2H-WSe2 (P63/mmc, No. 194), Fe in an interstitial position (Fe_i) | r²SCAN+rVV10 with HSE06 band edges (remark: a lower state may be missing) | ZPL (h⁺ capture at q = 0) 1.04 eV